DFT results

## reaction Si(SiH₃)F₂-SiH₃ + H2O (Si-Si cleavage, aqueous, Si cluster model), etchant at 1 mol/L, no additional explicit waters, direct adduct-free path
ωB97M-V/C-PCM//B3LYP-D4 results
remark: this method missed its lab check; the change with temperature is unreliable
log10(k_Eyring/s⁻¹) per bond at 80 °C in pure water: -8.8
log10(k_Eyring/s⁻¹) per bond at 160 °C in pure water: -5.6

## a free-standing (100) film of 6 cation layers cut from β (C2/m) Ga2O3, indexed on a 12.2 × 3.0 × 5.8 Å cell, 2×1 cell, with 5 H2O taken up on each face per 35 Å² cell
r²SCAN+rVV10 results
remark: not checked against measurements; some molecules are loosely bound and turn easily; sensitive to the arrangement of H
average cation Bader charge in cation layer 1 (counted from the surface with the higher vacuum level): 1.95 e
average cation Bader charge in cation layer 2 (counted from the surface with the higher vacuum level): 1.95 e
average cation Bader charge in cation layer 3 (counted from the surface with the higher vacuum level): 1.96 e
average cation Bader charge in cation layer 4 (counted from the surface with the higher vacuum level): 1.96 e
average cation Bader charge in cation layer 5 (counted from the surface with the higher vacuum level): 1.95 e
average cation Bader charge in cation layer 6 (counted from the surface with the higher vacuum level): 1.95 e

## InGaZnO₄ with an amorphous structure, In atom (bonded to 5 O; 3.44 Å from the defect) at interstitial H (charge +1; as a hydroxyl; nearest metals Zn at 2.6 Å, In at 2.6 Å, Ga at 2.6 Å, In at 2.7 Å and Zn at 2.8 Å)
DFT-r2SCAN results
remark: not checked against measurements; a learned potential made the glass; includes a lasting rearrangement of the glass; without the cell's charged background, about 0.2 eV higher per unit of positive charge; with the core hole its sign may differ
In 1s BE shift (initial state only) vs. mean In BE of the defect-free film: 0.06 eV
initial-state contribution to the In 1s binding energy shift, referenced to the same atom with no defect present: -0.01 eV

## ε-TaN(10-11), N termination, with H in a subsurface interstitial site, adsorbate density 9.5 H nm⁻² (8/cell), lowest-energy position of the weakest-bound atom for depths from 2.15 to 4.3 Å, remaining adsorbates on the surface
rev-vdW-DF2 results
remark: this method missed its lab check on pure metals
ΔE relative to on-surface H: 0.83 eV

## wurtzite AlN, Be–Sc defect pair (Be_Al–Sc_Al), charge 0, spin 1/2, about C1 symmetry, nucleus: Al with 4 N at 1.87 to 1.90 Å, 1.88 Å from the atom with the most spin, the higher in isotropic coupling's size of 2 such
DFT-HSE06 results
²⁷Al CQ: 5.00 MHz
asymmetry parameter η: 0.28
integrated spin magnetization in the atom's Voronoi volume: -0.002 electrons
atomic s spin population ρs (PAW sphere): -0.003 electrons
p-orbital spin population in the atom's PAW sphere: -0.005 electrons
d-projected spin magnetization within the atom's PAW sphere: 0.004 electrons

## the reaction RhCp(CO)* → Rh(CO)* + (Cp)* on Rh(100)
optB88-vdW//rev-vdW-DF2 results
remark: the same calculation in rev-vdW-DF2 missed its lab check; a ligand is bound by another atom than usual; an adsorbate's ring lies on the surface, and has nearly left its metal
forward activation barrier from the adsorbed reactant: 0.53 eV

## bare RuAl(110), ordered monolayer of the phosphonic acid C8H19O3P (R-PO(OH)2 → RPO3H* + ½ H2, R = octyl), 3.19 molecules per nm², 2 per cell
optB88-vdW on rev-vdW-DF2 geometries results
remark: not checked against measurements; r2SCAN+rVV10's magnetism here may be an artefact; noisy by about 0.05 eV
work function of the bare surface: 4.92 eV

## normal spinel MgAl₂O₄, Ru interstitial (Ruᵢ)
r²SCAN with HSE06 band edges results
remark: a lower state may be missing; the carriers may be the host's own; a charge may not be stable
highest stable defect charge state: 5 e

## Si/Ti-terminated C54-TiSi₂(131) surface with one top-plane Ti atom replaced by Sn, c > b > a cell setting
r²SCAN+rVV10 on rescaled rev-vdW-DF2 geometries results
remark: the same calculation in rev-vdW-DF2 missed its lab check on pure metals
impurity formation energy E_form for Sn in place of Ti, relative to the elemental solids α-Sn and Ti: 1.20 eV
E_seg (vs. equivalent site 4.6 Å deep, negative when this site is preferred): -3.19 eV

## wurtzite GaN, Pd dopant on a Ga site (Pd_Ga), charge +1, spin 1, about C3v symmetry, nucleus: Ga with 4 N at 1.93 to 1.94 Å, 3.24 Å from the atom with the most spin, mean of 6 alike
DD-PBE0 on HSE06 geometries results
remark: the isotropic part lacks core polarization
⁶⁹Ga isotropic hyperfine coupling: -13.0 MHz
Ga-69 dipolar hyperfine constant A_dip (A∥ = A_iso + 2A_dip): 1.37 MHz

## Pca2₁ Hf₀.₂₅Zr₀.₇₅O₂ with 6.25% Sc on cation sites, compensated by vacancies on 1.56% of O sites, zero stress, single Zr₂₃Hf₇Sc₂O₆₃ SQS, lowest-energy unconstrained switching path found, 32 f.u. reversed
DFT (LDA) results
remark: not checked against measurements; its saddle is one of uniform reversal
switching barrier Eb: 27.1 meV per formula unit

## SiFN(CH₃)₂ adsorbed on tetragonal MoSi₂(110) with mixed Mo/Si termination
rev-vdW-DF2 results
remark: this method missed its lab check
formation energy referenced to gas-phase CH₄, NH₃, SiH₄, HF and H₂: -1.09 eV

## monoclinic ZrO₂ in P2₁/c, C–Sr defect pair (C_O–Sr_Zr), charge +2, at a 3-fold site of O, C1 symmetry, local vibrational mode: the highest of 3
DFT-r2SCAN results
remark: the structure may be metastable in r2SCAN
fractional contribution of the defect's carbon atom to the kinetic energy of the mode: 0.63
fraction of the mode's kinetic energy on one O atom 1.30 Å from the defect C atom: 0.27
fraction of the mode's kinetic energy on one O atom 1.32 Å from the defect C atom: 0.10

## NbC in Fm-3m, sheared along [1-10] on (110), cell otherwise free to relax
DFT-PBEsol results
true (Cauchy) shear stress when sheared by 1.4%: 4.14 GPa
true (Cauchy) shear stress when sheared by 3.5%: 10.2 GPa
true (Cauchy) shear stress when sheared by 7%: 19.6 GPa

## aminated m-HfO₂(001) (3.8 μ-NH₂ nm⁻², 3.8 μ-OH nm⁻²), surface N atom (bonded to 2 H, and to W of the adsorbate; 3.4 Å above the adsorbate-free surface's top heavy atom) beside reacted WF6 (split into F5H2NW (with NH2 from the slab, on Hf and O) and F (on Hf)), coverage 0.95 × 10¹⁴ cm⁻²
r²SCAN on r²SCAN+rVV10 geometries results
remark: the surface is metastable, as it has a lower form; other products may be lower; less sure, as electrons probably drifted into a level that the hole pulls down
QTAIM charge of N in the presence of the core hole, including the hole's charge: -1.25 e

## Cl on O's site in amorphous In-Ga-Zn oxide (In:Ga:Zn = 1:3:2), at an O site originally bonded to Ga at 1.84 Å, Ga at 1.85 Å, Zn at 1.99 Å
HSE06 (relaxed in HSE06) results
remark: a learned potential made the glass; not checked against measurements; one site in one model
Fermi level, counted upwards from the conduction band minimum, at which the ion takes two electrons and parts into a neutral O vacancy and a distant ion (charge +1): 0.10 eV

## amorphous InZnO_x (In/Zn = 5/1), O atom (bonded to 3 In at 2.10 to 2.13 Å), quenched structure 6, no defects
r²SCAN with semicore states results
remark: such values missed their lab check; a learned potential made the glass
¹⁷O NMR quadrupolar coupling parameter C_Q: 4.27 MHz

## adsorbate-free Mo(110), C atom (bonded to H and 2 C, and to Mo of the surface; C-C 1.43 to 1.47 Å, C-surface Mo 2.49 Å; one of 3 alike) of intact adsorbed SiPh(OMe)3, coverage 0.65 × 10¹⁴ cm⁻²
RPBE ΔSCF on r²SCAN+rVV10 geometries results
remark: not checked against measurements
core-level C 1s binding-energy shift (relative to C bonded to H and 2 C in gaseous SiPh(OMe)3, a mean over 3 such atoms, after adding the adsorbate-free surface's work function): -0.89 eV

## Se-doped InN (P63mc, 1.39% of N sites substituted, 4.5×10²⁰ cm⁻³), neutral dopant in a 3m configuration, repeated periodically, cell clamped at the dopant-free r2SCAN lattice
DFT-r2SCAN results
remark: not checked against measurements
average bond length around Se: 2.571 Å
shortest bond length around Se: 2.564 Å
length of the longest bond between selenium and its nearest neighbours: 2.593 Å
off-site displacement of the selenium atom: 0.05 Å
average first-shell distance around the replaced atom in the undoped lattice: 2.163 Å

## zinc-blende GaAs in F-43m, Be on Ga's site next to N on As's site, charge -1, C3v symmetry, local vibrational mode: the 3rd highest of 4
HSE06 at r²SCAN's lattice results
harmonic mode frequency ω (64-site supercell, Brillouin zone sampled at one point): 388 cm⁻¹

## hydrogenated amorphous silicon carbide (SiC:H) with 42% H (modelled as Si40C44H60), reaction Si-H + HBr → Si-Br + H2 of one molecule with one Si-H bond, lowest found in a search over such bonds
r²SCAN+rVV10 results
remark: barely checked against measurements; the glass is a bond-switching model; probably about 0.2 eV too low, to judge by coupled cluster on molecules
transition-state energy relative to the gas-phase molecule and pristine glass: 0.43 eV

## α-cristobalite SiO₂(101) with 4.9 ≡Si-OH per nm² (one OH per surface Si bearing it), etch step (*O)SiF3 + HF(g) + H2O(g) → *OH + H2O(g) + SiF4(g) (HF breaking the last Si-O back bond, with H2O as the proton's relay; once the site has reacted with 2 HF), 1.63 nm^2 surface supercell
rev-vdW-DF2//r²SCAN+rVV10 results
remark: not checked against measurements
total adsorption energy of both molecules before reaction, negative if bound: -1.29 eV
reaction energy from the separated reactants to the separated products: -0.14 eV
lowest reaction energy found among the sites, separated reactants to separated products: -0.23 eV
E(adsorbed products) − E(separated reactants): -0.99 eV
E_des,total (both gaseous products): 0.85 eV

## Σ5 (310) symmetric tilt grain boundary about the [001] axis in L12 Al₃Sc, with Ni substituting for Sc, solute coverage 0.95 atoms/nm²
PBEsol + Landauer transport results
remark: the same calculation in r2SCAN missed its lab check on pure metals' clean boundaries; may not be converged
change in specific resistance relative to the clean grain boundary: 0.3 fΩ m²
Sharvin-corrected specific resistance: 2.06 fΩ m²
average probability of electron reflection: 54.5 %
area-normalised Landauer conductance, G/A: 0.2646 ×10¹⁵ S/m²

## gas-phase ligand-exchange reaction Ga(C₂H₅)(CH₃)₂ + Al(CH₃)₃ → Ga(CH₃)₃ + Al(C₂H₅)(CH₃)₂
collision-limit rate theory on ωB97M-V//ωB97X-D3(BJ) results
remark: not checked against measurements; no saddle was found, and the real rate may be far lower
log₁₀ of the upper-bound fraction of reactive collisions at 100 °C (infinite-pressure limit): -0.6
log₁₀ of the upper-bound fraction of reactive collisions at 200 °C (infinite-pressure limit): -0.5
log₁₀ of the upper-bound fraction of reactive collisions at 300 °C (infinite-pressure limit): -0.5
log₁₀ of the upper-bound fraction of reactive collisions at 400 °C (infinite-pressure limit): -0.5

## amorphous mixed oxide of indium, gallium and zinc in the atomic proportions 1:3:6, In atom (neighbours O at 2.08, 2.21, 2.25, 2.26 and 2.53 Å; nearest metal Zn at 2.81 Å; 1.16 Å from the defect) with the most spin in its sphere at an O vacancy with one H 2.8 Å away (charge 0; as H on metal; the missing O was bonded to 2 In, 1 Ga and 1 Zn; the metals nearest to the vacant site are In at 1.2 Å, Zn at 1.9 Å, Ga at 2.5 Å, In at 3.2 Å and Zn at 3.4 Å)
LAK on r²SCAN geometries results
remark: a learned potential made the glass; it may ionize in a larger cell; this form is never the stable one in HSE06
s contribution to the local spin moment in the PAW sphere: 0.142 electrons
p-orbital spin population in the atom's PAW sphere: 0.071 electrons
d spin density integrated over the atom's PAW sphere: 0.001 electrons

## polar Pca2_1 ZrO₂(001) slab between the (110) faces of two tungsten electrodes shorted together, 8 cation planes thick, bcc W strained to fit the film, abrupt single-domain model, polarization counted from cubic fluorite, with 1/2 N added for each outermost cation at its top interface, polarized toward the top interface
TASK on r²SCAN+rVV10 geometries results
remark: the same calculation in HSE06 missed its lab check
electron barrier height for polarization directed away from the interface: 1.84 eV
n-type Schottky barrier with polarisation pointing towards the interface: 1.76 eV
hole SBH at the interface on the tail side of the polarization vector: 3.29 eV
hole injection barrier at the electrode to which the polarization points: 3.37 eV

## HfSiO4 in I41/amd, N on O's site, net spin 1 μB at charge 0 and 0 μB at charge -1
DFT-r2SCAN results
remark: such barriers missed their lab check, and real ones can be far lower
classical electron trapping barrier from configuration-coordinate potential energy curves, defect charge 0 before capture: 2.12 eV
Marcus-theory energy barrier to electron capture, initial charge 0: 1.98 eV
Marcus-theory energy barrier to hole capture, initial charge -1: 0.09 eV

## Ti atom inserted into amorphous Ni₆₀Nb₄₀, initial guess: largest voids, structure relaxed, mean across sites
PBEsol on r²SCAN geometries results
remark: not checked against measurements; a learned potential made the glass
insertion energy relative to bulk Ti: 0.06 eV
E_sol(TS) of the lowest-barrier hop, ref. bulk Ti: 1.35 eV

## (10-10) surface of LaCl₃, reaction La* + Cl* + H2(g) → LaH* + HCl(g) at a top La atom (originally bonded to 8 Cl), 1.96 nm^2 surface supercell
r²SCAN+rVV10 results
remark: not checked against measurements
reaction energy of the ligand's uptake: 2.35 eV

## the reactant complex of the gas-phase oxidative addition RhCl(CO)2 + SiHCl3 → RhH(SiCl3)Cl(CO)2, singlet
r²SCAN-D4//ωB97X-D3(BJ) results
remark: not checked against measurements
enthalpy relative to the separated reactants at 298 K: -57.2 kJ/mol

## amorphous mixed oxide of indium, gallium and zinc in the atomic proportions 5:1:3, O atom (bonded to 3 In and 1 Zn at 2.14 to 2.19 Å), quenched structure 6, no defects
r²SCAN with semicore states results
remark: such values missed their lab check; a learned potential made the glass
¹⁷O NMR quadrupolar coupling parameter C_Q: -2.68 MHz

## amorphous InGaO_x (In/Ga = 2/1), O atom (neighbours Ga at 1.91 Å (which has 4 O), In at 2.12 Å (5 O), In at 2.21 Å (5 O), In at 2.31 Å (6 O); 2.32 Å from the defect) at an O vacancy (charge 0; the missing O was bonded to 4 In; nearest metals In at 1.7 Å, In at 1.9 Å, In at 2.3 Å, In at 2.4 Å and Ga at 3.5 Å)
r²SCAN with half a core hole results
remark: such values missed their lab check; a learned potential made the glass; it may ionize in a larger cell
O K-edge absorption onset shift relative to the same atom without the defect: -0.89 eV
ΔE_centroid (O K-edge XAS, relative to the same atom without the defect): -0.30 eV